Calculated properties

Formula & Symmetry & Case & Theory & Remark & Substitution energy E_sub [eV] \\
\hline
Hf3 S7 Te1 Zr1 & P3m1, no. 156 & As(S) (site 4 of 7), 1 in 28 & SevenNet-l3i5 (machine-learned potential) & doubtful: it includes the strain energy of another functional's geometry & 2.29 \\
Pb8 S1 Se3 Te4 & R3̄m, no. 166 & Cl(Se), 1 in 6 & r2SCAN & - & -0.06 \\
α-Cu₃V₂O₈ & P1̄, no. 2 & Bi(Cu) (4-fold site), 1 in 6 & HSE06 & doubtful: it includes the strain energy of another functional's geometry & 0.54 \\
Al1 As1 O4 & Cmmm, no. 65 & Cl(O) (next to 2 Al and 1 As), 1 in 32 & HSE06 & doubtful: it includes the strain energy of another functional's geometry & 6.52 \\
Si1 Sn1 Te3 & P1̄, no. 2 & Sb(Te) (site 2 of 3), 1 in 18 & LDA & doubtful: it includes the strain energy of another functional's geometry & 0.81 \\
ordered In₀.₅Ga₀.₅Sn & P4/mmm, no. 123 & Zn(Ga), 1 in 8 & PBEsol & doubtful: the k-mesh, or the interpolation on it, may be too coarse & 0.70 \\
Al2 Cu1 Ir1 & Cmme, no. 67 & Cd(Al) (12-fold site), 1 in 24 & MACE-MPA-0 (machine-learned potential) & - & 2.18 \\
C2 Si1 Ti1 & R3m, no. 160 & Hf(Ti) (site 2 of 2), 1 in 8 & PBEsol & - & 0.17 \\
W2RuSe4 & P-1 & Br substituting for Se (site 3 of 4), 1 in 16 & SCAN+rVV10 & doubtful: it includes the strain energy of another functional's geometry & 0.56 \\
ordered In₀.₂₅Ga₀.₇₅Se & Pmm2, no. 25 & Sb(Se) (site 2 of 4), 1 in 16 & r²SCAN+D3(BJ) & - & 2.27 \\
ordered Si₀.₅Ge₀.₂₅Sn₀.₂₅ & Pmm2, no. 25 & Bi(Sn) (next to 2 Ge and 2 Sn), 1 in 8 & optPBE-vdW & doubtful: it includes the strain energy of another functional's geometry & 0.82 \\
Ca3La3Sn4 & Amm2 & Zr substituting for La (site 1 of 2), 1 in 9 & AM05 & doubtful: it includes the strain energy of another functional's geometry & 1.37 \\